Calculated properties

orthorhombic tantalum(V) nitride, F interstitial | DD-RSH-CAM | distance between F and its nearest neighbor Ta in the -1 charge state: 2.14 angstrom